Within DFT (r2SCAN), Cu substituting for Ge (site 4 of 4) in Ge2STe (Cm) (1 in 16) (remark: doubtful: it includes the strain energy of another functional's geometry) is found to have a substitution energy of 0.12 eV.

Within DFT (PBE), a (0 0 1)-oriented surface of C2/c clinoferrosilite (FeSiO3) (film thickness 5.0 Å) is found to have an E_vac − E_VBM of 5.18 eV.

A (1 0 0)-oriented surface of orthorhombic MoW (Cmmm) (film thickness 7.9 Å) was studied in DFT (PBEsol), where its N(E) within ~0.2 eV of EF equals 1.280 states/eV per atom.

The (110) surface of TiNbGa2 (Pmmm) (9.1 Å film) was studied in DFT-LDA, where its E_surf equals 1.83 J/m2.

FeCoB2 (I-4m2) was studied in DFT (PBEsol), where its N(E) within ~0.4 eV of EF equals 0.599 states/eV per atom, its degree of spin polarisation around EF equals -37.50 % and its maximum local spin moment equals 1.431 μ_B.

Within DFT (PBEsol), chalcopyrite GaInSb2 is found to have a formation enthalpy of -0.09 eV/atom.

tetragonal HfTiSrBaO6 (I-4) was studied in DFT (PBEsol), where its maximum phonon frequency at Γ (simulation cell) equals 810.9 cm⁻¹.

Within DFT (PBE), a (11-20)-oriented surface of rhombohedral BaHfSbBi (R3m) (film thickness 4.4 Å) is found to have an E_surf of 0.44 J/m2.